InGaO2, sheet by GGA-PBEsol (remark: doubtful) => ionisation energy 7.49 eV
ordered GeSe1.5S0.5, two-dimensional structure, on the lattice of Sn2Se3S by DFT-LDA => ionisation energy 6.36 eV
scandium sesquitelluride, two-dimensional structure by HSE06 hybrid DFT => ionisation energy 5.61 eV
Bi2In2As3Br3, sheet by r2SCAN+rVV10 (remark: doubtful) => ionisation energy 5.64 eV